First-principles data

Formula	Symmetry	Case	Functional	Remark	Result
OH-terminated a-SiO2 with 4.1 HF/nm² adsorbed (rearranged structure)	-	reaction HF(g) → HF(surface, split or whole), 1.45 nm² cell	rev-vdW-DF2//r2SCAN+rVV10	not checked against measurements; a rebuilt layer, which a real surface needn't reach; one patch of a glass that a learned potential made	average reaction energy from 2.8 per nm² to this coverage -0.76 eV
o-hafnium oxide	Pca21, #29	La dopant on a Hf site adjacent to a Ta dopant on a Hf site, charge +1, spin 1/2, about C1 symmetry	r2SCAN on HSE06 geometries	a lower, rearranged state exists; the electron may be partly the host's own	sum of Hf atomic spin populations -0.02 electrons; sum of La atomic spin populations 0.03 electrons; sum of O atomic spin populations 0.99 electrons; sum of Ta atomic spin populations 0.00 electrons
vapor-phase conversion of NiCl2 into NiH(CH3)Cl2 via CH4 oxidative addition	-	-	transition-state theory with Eckart tunneling on ωB97M-V//ωB97X-D3(BJ)	this method missed its lab check on rates; needs a change of spin, so may be far slower; may be far slower at low pressure; a path in another spin may be far faster	log10 of the per-collision reaction probability at 100 °C for the triplet pathway in the high-pressure limit -40.8; log10 of the per-collision reaction probability at 200 °C for the triplet pathway in the high-pressure limit -32.3; log10 of the per-collision reaction probability at 300 °C for the triplet pathway in the high-pressure limit -26.8; log10 of the per-collision reaction probability at 400 °C for the triplet pathway in the high-pressure limit -22.8
alpha-gallium nitride	-	Be dopant on a Ga site adjacent to a Sc dopant on a Ga site, charge -1, atom: Sc with 4 N at 2.04 to 2.11 Å, part of the defect	PBEsol ΔSCF on r2SCAN geometries	such values missed their lab check, which had only other elements	Sc 2p core-level binding energy shift relative to substitutional Sc on the Ga site in charge state 0 -0.43 eV
HfZrO4	Pc	Al on Hf's site next to Y on Zr's site, polar orthorhombic phase, Hf and Zr in alternate (001) planes, charge -1, spin 1/2, about C1 symmetry, nucleus: Y with 7 O at 2.13 to 2.45 Å, part of the defect, 2.45 Å from the atom with the most spin	r2SCAN on HSE06 geometries	this charge is never the stable one; the isotropic part lacks core polarization	isotropic part of the ⁸⁹Y hyperfine tensor 0.94 MHz; ⁸⁹Y dipolar hyperfine coupling constant T (A∥ = A_iso + 2T) -0.49 MHz
amorphous indium gallium zinc oxide with an atomic ratio of In:Ga:Zn = 5:1:6	-	O atom (neighbours Ga at 1.82 Å (which has 5 O), Zn at 1.94 Å (4 O), In at 2.10 Å (6 O)), defect-free, quenched sample 6, 1 eV broadening, energy scale calibrated to ZnO's measured peak	LAK with a full core hole on r2SCAN geometries	not checked against measurements; a learned potential made the glass	O K-edge XANES peak height (absolute cross section, peak 1 of 2) 1.02 Mb; O K-edge absorption cross section at the 2nd of 2 peaks 0.67 Mb
rutile TiO2	P42/mnm	Sr on Ti's site, in the growth that favours it most, with chemical potentials relative to the elements of -6.2 eV for Sr and -7.76 eV for Ti	r2SCAN with HSE06 band edges	not converged with the cell's size; not checked against measurements	formation energy (charge 0, Fermi level at VBM) 5.07 eV
RuCp2 adsorbed on hydroxylated tetragonal SrTiO3(001), SrO-ended, with 3.3 OH that bridge two Sr and 3.3 lattice OH per nm²	-	coverage 0.83 per nm², intact	r2SCAN+rVV10	the real surface's reconstruction is left out; the surface is metastable, as it has a lower form	min. nonbonded d(H···Sr), H in adsorbate, Sr in surface 3.08 angstrom; largest-magnitude change in Ru-C bond length on adsorption (signed) 0.020 angstrom
4H-SiC	P63mc	B on C's site next to a vacancy of Si, on the hexagonal site of C and the quasi-cubic site of Si, net spin 1 μB at charge -2 and 0 μB at charge -3	DD-r2SCAN	the same atoms are lower as another defect; such barriers missed their lab check, and real ones can be far lower	classical activation energy for electron capture at charge -2, from the CC diagram 0.07 eV; non-radiative electron-capture barrier by Marcus theory, starting from charge state -2 0.08 eV
originally bare NbN(100) in which 10.3 N per nm² were replaced by 3 F apiece	-	removal of one surface atom as NbF5(g), 0.78 nm² cell	r2SCAN+rVV10	not checked against measurements; a rebuilt layer, which a real surface needn't reach; an upper bound; the slab may be too thin	energy required for removal at the least strongly held site found, any ligands being taken from the surface 5.38 eV
gas-phase ion-pair formation e⁻ + NbF4(NEtMe) → NbF3(NEtMe)⁺ + F⁻ + e⁻	-	-	PBE0-D3(BJ)//ωB97X-D3(BJ)	not checked against measurements	thermodynamic energy threshold E_thr at 0 K 8.71 eV
β-Si3N4(0001) with 6.0 OH and 6.0 NH per nm²	-	etch step (*N)2SiF2 + HF(g) → (*N)SiF3 + *NH (HF breaking the Si-N back bond; once the site has reacted with 1 HF; the site also has a dative bond to *NH2), 1.50 nm² cell	RPBE//r2SCAN+rVV10	not checked against measurements; the surface is metastable, as it has a lower form	reactant adsorption energy (negative if bound) -0.38 eV; energy change on forming the product from the separated reactants -0.03 eV